r2SCAN meta-GGA run on Bi3S6Sb in R3m, No. 160 finished: computed band gap = 0.66 eV